Computed values

r2SCAN+rVV10 run on monoclinic Bi2 Se2 Te1 (Cm) (remark: doubtful: it includes the strain energy of another functional's geometry) finished: excess enthalpy over a mechanical mixture of R3m Bi2Te3 and R3m Bi2Se3 = -3.281 meV per atom